Calculated properties

With LAK on r2SCAN geometries, we obtain for a Zn atom (neighbours O at 1.88 and 1.92 Å; nearest metal Zn at 2.70 Å; 1.5 Å from the defect) with the most spin in its sphere at an O vacancy (charge +1; the missing O was bonded to 1 Ga and 2 Zn; nearest metals Zn at 1.5 Å, Zn at 1.8 Å, Ga at 2.9 Å, Zn at 3.0 Å and Zn at 3.5 Å) in amorphous Ga-Zn oxide (Ga:Zn = 1:5) (remark: a learned potential made the glass; it may ionize in a larger cell; this form is never the stable one in HSE06) a spin-up minus spin-down s-electron count in the atomic PAW sphere of 0.109 electrons, a spin-up minus spin-down p occupancy of the atom's PAW sphere of 0.064 electrons and a d spin density integrated over the atom's PAW sphere of -0.002 electrons.
With HSE06 on r2SCAN geometries, we obtain for an In atom (neighbours O at 2.10, 2.10, 2.12, 2.13, 2.37 and 2.52 Å; nearest metal In at 3.05 Å; 4.2 Å from the defect) at an O vacancy (charge +1; the missing O was bonded to 2 In and 2 Zn; nearest metals In at 1.8 Å, Zn at 2.0 Å, In at 2.6 Å, Zn at 3.0 Å and Zn at 3.0 Å) in a-InZnO (In:Zn = 1:2) (remark: a learned potential made the glass; this form is never the stable one in HSE06) a spin-up minus spin-down s-electron count in the atomic PAW sphere of 0.001 electrons, a spin-up minus spin-down p occupancy of the atom's PAW sphere of 0.000 electrons and a d spin density integrated over the atom's PAW sphere of 0.001 electrons.
Calculations on a Ga atom (neighbours O at 1.84, 1.88, 1.92 and 1.99 Å; nearest metal Ga at 2.72 Å; 1.82 Å from the defect) at an O vacancy holding one H (charge 0; as H on metal; the missing O was bonded to 3 Ga; nearest metals Ga at 1.8 Å, Ga at 1.8 Å, Ga at 2.5 Å, Ga at 3.1 Å and Ga at 3.4 Å) in amorphous Ga2O3 with LAK on r2SCAN geometries (remark: a learned potential made the glass; this form is never the stable one in HSE06) yield a spin-up minus spin-down s-electron count in the atomic PAW sphere of 0.017 electrons, a spin-up minus spin-down p occupancy of the atom's PAW sphere of 0.023 electrons and a d spin density integrated over the atom's PAW sphere of 0.011 electrons.
Calculations on an In atom (neighbours O at 2.11, 2.14, 2.15, 2.21 and 2.48 Å; nearest metal Zn at 3.04 Å; 2.09 Å from the defect) at an O vacancy (charge +1; the missing O was bonded to 3 In and 1 Zn; nearest metals Zn at 1.8 Å, In at 2.1 Å, In at 2.2 Å, In at 2.8 Å and Zn at 3.0 Å) in amorphous oxide with a metal composition of In:Ga:Zn = 5:1:3 with LAK on r2SCAN geometries (remark: a learned potential made the glass; it may ionize in a larger cell; this form is never the stable one in HSE06) yield a spin-up minus spin-down s-electron count in the atomic PAW sphere of 0.052 electrons, a spin-up minus spin-down p occupancy of the atom's PAW sphere of 0.033 electrons and a d spin density integrated over the atom's PAW sphere of 0.008 electrons.
Calculations on a Zn atom (neighbours O at 1.88, 1.89 and 1.91 Å; nearest metal Ga at 3.02 Å; 2.06 Å from the defect) at an O vacancy (charge +1; the missing O was bonded to 2 Ga and 1 Zn; nearest metals Ga at 1.8 Å, Zn at 2.1 Å, Ga at 2.5 Å, In at 3.4 Å and In at 3.7 Å) in low-density amorphous InGaZnO4 (5.24 g/cm³) with LAK on r2SCAN geometries (remark: a learned potential made the glass; this form is never the stable one in HSE06) yield a spin-up minus spin-down s-electron count in the atomic PAW sphere of -0.001 electrons, a spin-up minus spin-down p occupancy of the atom's PAW sphere of 0.009 electrons and a d spin density integrated over the atom's PAW sphere of 0.016 electrons.
With LAK on r2SCAN geometries, we obtain for a Ga atom (neighbours O at 1.82, 1.92 and 1.95 Å; H at 1.95 Å; nearest metal Zn at 2.70 Å; 1.69 Å from the defect) with the most spin in its sphere at an O vacancy holding one H (charge 0; as H on metal; the missing O was bonded to 2 Ga and 1 Zn; nearest metals Ga at 1.7 Å, Zn at 1.9 Å, Ga at 1.9 Å, Ga at 2.9 Å and Zn at 3.5 Å) in amorphous oxide with a metal composition of In:Ga:Zn = 1:3:2 (remark: a learned potential made the glass; this form is never the stable one in HSE06) a spin-up minus spin-down s-electron count in the atomic PAW sphere of 0.119 electrons, a spin-up minus spin-down p occupancy of the atom's PAW sphere of 0.103 electrons and a d spin density integrated over the atom's PAW sphere of 0.008 electrons.
With HSE06 on r2SCAN geometries, we obtain for an In atom (neighbours O at 2.07, 2.12, 2.12, 2.16 and 2.20 Å; nearest metal Zn at 3.04 Å; 4.13 Å from the defect) at interstitial H (charge 0; as H on metal; nearest metals Zn at 1.7 Å, In at 2.1 Å, Zn at 2.6 Å, In at 2.8 Å and In at 3.0 Å) in amorphous oxide with a metal composition of In:Ga:Zn = 2:1:1 (remark: a learned potential made the glass; the structure isn't a minimum in HSE06; this form is never the stable one in HSE06) a spin-up minus spin-down s-electron count in the atomic PAW sphere of -0.002 electrons, a spin-up minus spin-down p occupancy of the atom's PAW sphere of -0.001 electrons and a d spin density integrated over the atom's PAW sphere of 0.001 electrons.
With r2SCAN meta-GGA, we obtain for an H atom (neighbours Ga at 1.66 Å (which has 3 O), In at 1.96 Å (5 O); nearest O at 2.71 and 2.72 Å) at an O vacancy holding one H (charge 0; as H on metal; the missing O was bonded to 2 In and 2 Ga; nearest metals Ga at 2.0 Å, In at 2.3 Å, Ga at 2.4 Å, In at 2.4 Å and Ga at 3.4 Å) in a-InGaO (In:Ga = 3:1) (remark: a learned potential made the glass; it may ionize in a larger cell; this form is never the stable one in HSE06) a spin-up minus spin-down s-electron count in the atomic PAW sphere of 0.001 electrons.
Calculations on a Ga atom (neighbours O at 1.90, 1.95, 1.96, 2.00, 2.02 and 2.05 Å; nearest metal Ga at 2.78 Å; 4.7 Å from the defect) at an O vacancy holding one H (charge 0; as H on metal; the missing O was bonded to 3 Ga; nearest metals Ga at 1.6 Å, Ga at 1.8 Å, Ga at 2.3 Å, Ga at 3.4 Å and Ga at 3.5 Å) in a-GaZnO (Ga:Zn = 5:1) with r2SCAN meta-GGA (remark: a learned potential made the glass; this form is never the stable one in HSE06) yield a spin-up minus spin-down s-electron count in the atomic PAW sphere of 0.004 electrons, a spin-up minus spin-down p occupancy of the atom's PAW sphere of 0.003 electrons and a d spin density integrated over the atom's PAW sphere of 0.001 electrons.
Calculations on an O atom (neighbours Ga at 1.82 Å (which has 3 O), Zn at 1.88 Å (4 O), Zn at 1.93 Å (4 O); 3.35 Å from the defect) at an O vacancy (charge +1; the missing O was bonded to 2 Ga and 1 Zn; nearest metals Ga at 1.8 Å, Zn at 2.1 Å, Ga at 2.6 Å, Zn at 3.2 Å and Ga at 3.5 Å) in a-GaZnO (Ga:Zn = 1:1) with HSE06 on r2SCAN geometries (remark: a learned potential made the glass; this form is never the stable one in HSE06) yield a spin-up minus spin-down s-electron count in the atomic PAW sphere of 0.006 electrons and a spin-up minus spin-down p occupancy of the atom's PAW sphere of 0.055 electrons.
Calculations on a Ga atom (neighbours O at 1.87, 1.88, 1.89, 1.99 and 2.12 Å; nearest metal Zn at 2.88 Å; 2.62 Å from the defect) at interstitial H (charge 0; as H on metal; nearest metals Zn at 2.0 Å, Ga at 2.1 Å, Ga at 2.6 Å, Ga at 2.9 Å and Ga at 3.2 Å) in amorphous oxide with a metal composition of In:Ga:Zn = 1:4:1 with LAK on r2SCAN geometries (remark: a learned potential made the glass; this form is never the stable one in HSE06) yield a spin-up minus spin-down s-electron count in the atomic PAW sphere of -0.002 electrons, a spin-up minus spin-down p occupancy of the atom's PAW sphere of -0.003 electrons and a d spin density integrated over the atom's PAW sphere of -0.001 electrons.
Calculations on an In atom (neighbours O at 2.05, 2.06, 2.06 and 2.32 Å; H at 2.35 Å; nearest metal Ga at 3.15 Å; 2.35 Å from the defect) at an O vacancy holding one H (charge 0; as H on metal; the missing O was bonded to 3 In and 1 Ga; nearest metals In at 2.1 Å, In at 2.4 Å, Ga at 2.6 Å, In at 3.0 Å and In at 3.0 Å) in amorphous oxide with a metal composition of In:Ga:Zn = 4:1:1 with r2SCAN meta-GGA (remark: a learned potential made the glass; this form is never the stable one in HSE06) yield a spin-up minus spin-down s-electron count in the atomic PAW sphere of 0.011 electrons, a spin-up minus spin-down p occupancy of the atom's PAW sphere of 0.027 electrons and a d spin density integrated over the atom's PAW sphere of 0.014 electrons.